DFT results

WRh2Al3 in P4/mmm by PET-MAD-S 1.6 (machine-learned potential) -> shear modulus (Hill average) 98.62 GPa, Young's modulus (Hill average) 252.3 GPa, elastic constant C11 319.1 GPa, elastic constant C12 127.2 GPa, elastic constant C13 138.9 GPa, elastic constant C33 269.9 GPa
Ti2N2O in Cmc21 by HSE06 -> shear modulus (Hill average) 32.85 GPa, Young's modulus (Hill average) 89.75 GPa, highest zone-centre vibration of the computed cell 900.3 cm⁻¹, Poisson's ratio (Hill average) 0.366, longitudinal speed of sound in a polycrystal 7.370 km/s, transverse speed of sound in a polycrystal 3.386 km/s
Mg3Zn4S5Se2 in No. 160 by SevenNet-0+D3(BJ) (machine-learned potential) -> shear modulus (Hill average) 22.29 GPa, Young's modulus (Hill average) 59.93 GPa, elastic constant C11 95.97 GPa, elastic constant C12 52.07 GPa, elastic constant C13 42.31 GPa, elastic constant C33 111.6 GPa
In2Al4P3As3 in No. 156 by MACE-MPA-0 (machine-learned potential) -> shear modulus (Hill average) 31.10 GPa, Young's modulus (Hill average) 81.97 GPa, elastic constant C11 130.2 GPa, elastic constant C12 56.11 GPa, elastic constant C13 42.31 GPa, elastic constant C33 133.7 GPa
ordered PbGe0.5Sn0.5 in No. 166 by PET-MAD-S 1.6 (machine-learned potential) -> shear modulus (Hill average) 15.38 GPa, Young's modulus (Hill average) 41.04 GPa, elastic constant C11 64.86 GPa, elastic constant C12 30.33 GPa, elastic constant C13 27.91 GPa, elastic constant C33 68.59 GPa
CsLi2SeCl in I4mm by PBEsol -> shear modulus (Hill average) 11.58 GPa, Young's modulus (Hill average) 28.77 GPa, elastic constant C11 44.40 GPa, elastic constant C12 5.56 GPa, elastic constant C13 11.42 GPa
GaAl2P2As in No. 44 by PET-OMAD-S (machine-learned potential) -> shear modulus (Hill average) 41.01 GPa, Young's modulus (Hill average) 104.3 GPa, Poisson's ratio (Hill average) 0.272, Vickers hardness (empirical estimate) 6.193 GPa, longitudinal speed of sound in a polycrystal 6.196 km/s, transverse speed of sound in a polycrystal 3.468 km/s
NaLi2As in No. 225 by PET-OMat-S (machine-learned potential) -> shear modulus (Hill average) 24.05 GPa, Young's modulus (Hill average) 58.19 GPa, elastic constant C11 58.71 GPa, elastic constant C12 20.78 GPa, elastic constant C44 28.18 GPa, Poisson's ratio (Hill average) 0.210
CuMg3Zn2 in Amm2 by PET-OMat-S (machine-learned potential) -> shear modulus (Hill average) 22.69 GPa, Young's modulus (Hill average) 57.89 GPa, Poisson's ratio (Hill average) 0.276, longitudinal speed of sound in a polycrystal 4.253 km/s, transverse speed of sound in a polycrystal 2.366 km/s, elastic Debye temperature 298.0 K
Ti3Ni2Ga in No. 123 by MACE-MPA-0 (machine-learned potential) -> shear modulus (Hill average) 36.89 GPa, Young's modulus (Hill average) 101.0 GPa, elastic constant C11 150.0 GPa, elastic constant C12 102.8 GPa, elastic constant C13 122.1 GPa, elastic constant C33 172.9 GPa
ZrTaPd10 in No. 12 by PET-OMat-S (machine-learned potential) -> shear modulus (Hill average) 68.36 GPa, Young's modulus (Hill average) 181.0 GPa, Poisson's ratio (Hill average) 0.324, longitudinal speed of sound in a polycrystal 4.733 km/s, transverse speed of sound in a polycrystal 2.414 km/s, elastic Debye temperature 321.2 K
In5N4Sb in I-4 by PET-OMat-S (machine-learned potential) -> shear modulus (Hill average) 37.66 GPa, Young's modulus (Hill average) 99.08 GPa, elastic constant C11 128.6 GPa, elastic constant C12 61.54 GPa, elastic constant C13 74.58 GPa, elastic constant C33 127.4 GPa
CsRbKSb in No. 216 by PBEsol -> shear modulus (Hill average) 8.39 GPa, Young's modulus (Hill average) 20.92 GPa, elastic constant C11 20.33 GPa, elastic constant C12 10.51 GPa, elastic constant C44 12.01 GPa
Mg2Y6Ga3Si in No. 107 by PET-OMAD-S (machine-learned potential) -> shear modulus (Hill average) 25.79 GPa, Young's modulus (Hill average) 67.23 GPa, highest zone-centre vibration of the computed cell 250.3 cm⁻¹, energy of mixing from MgY3Ga2 and MgY3Si2 in the P4/mmm structure -8.096 meV/atom, Poisson's ratio (Hill average) 0.303, longitudinal speed of sound in a polycrystal 4.317 km/s
BeZn4S5 in No. 119 by PET-OMAD-S+D3(BJ) (machine-learned potential) -> shear modulus (Hill average) 38.46 GPa, Young's modulus (Hill average) 100.3 GPa, elastic constant C11 144.5 GPa, elastic constant C12 38.88 GPa, elastic constant C13 69.51 GPa, elastic constant C33 120.3 GPa
YAgTe2 in No. 164 by LDA -> shear modulus (Hill average) 26.15 GPa, Young's modulus (Hill average) 69.12 GPa, elastic constant C11 95.65 GPa, elastic constant C12 45.58 GPa, elastic constant C13 48.86 GPa, elastic constant C33 105.2 GPa
Pt3Zn5 in No. 65 by MACE-MPA-0 (machine-learned potential) -> shear modulus (Hill average) 37.98 GPa, Young's modulus (Hill average) 104.5 GPa, Poisson's ratio (Hill average) 0.376, longitudinal speed of sound in a polycrystal 3.830 km/s, transverse speed of sound in a polycrystal 1.709 km/s, elastic Debye temperature 235.1 K
BeCuAgGeSe4 in No. 82 by PBEsol -> shear modulus (Hill average) 24.62 GPa, Young's modulus (Hill average) 65.80 GPa, highest zone-centre vibration of the computed cell 485.9 cm⁻¹, energy of mixing from BeCu2GeSe4 and BeAg2GeSe4 in the I-42m structure 10.65 meV/atom, Poisson's ratio (Hill average) 0.336, longitudinal speed of sound in a polycrystal 4.239 km/s
ordered GaP0.2Sb0.8 in No. 44 by PBEsol -> shear modulus (Hill average) 33.59 GPa, Young's modulus (Hill average) 83.85 GPa, Poisson's ratio (Hill average) 0.248, Vickers hardness (empirical estimate) 5.072 GPa, longitudinal speed of sound in a polycrystal 4.309 km/s, transverse speed of sound in a polycrystal 2.494 km/s
CdHg2Zn2Se5 in No. 119 by PET-OMAD-S (machine-learned potential) -> shear modulus (Hill average) 18.39 GPa, Young's modulus (Hill average) 49.63 GPa, elastic constant C11 84.10 GPa, elastic constant C12 31.26 GPa, elastic constant C13 48.26 GPa, elastic constant C33 70.81 GPa
In3AlP3Sb in No. 160 by PET-OMAD-S (machine-learned potential) -> shear modulus (Hill average) 27.65 GPa, Young's modulus (Hill average) 72.00 GPa, elastic constant C11 102.0 GPa, elastic constant C12 40.20 GPa, elastic constant C13 37.34 GPa, elastic constant C33 111.7 GPa
In2SnGeAs2 in P1 by MACE-MPA-0 (machine-learned potential) -> shear modulus (Hill average) 8.99 GPa, Young's modulus (Hill average) 24.80 GPa, Poisson's ratio (Hill average) 0.379, longitudinal speed of sound in a polycrystal 2.782 km/s, transverse speed of sound in a polycrystal 1.226 km/s, elastic Debye temperature 138.3 K
Ca2YS3 in No. 164 by PET-OMat-S (machine-learned potential) -> shear modulus (Hill average) 44.48 GPa, Young's modulus (Hill average) 109.5 GPa, elastic constant C11 123.7 GPa, elastic constant C12 34.57 GPa, elastic constant C13 44.66 GPa, elastic constant C33 115.1 GPa
Ag2HgSnS2Se2 in No. 5 by PBEsol -> shear modulus (Hill average) 14.33 GPa, Young's modulus (Hill average) 39.56 GPa, Poisson's ratio (Hill average) 0.381, longitudinal speed of sound in a polycrystal 3.477 km/s, transverse speed of sound in a polycrystal 1.525 km/s, elastic Debye temperature 174.1 K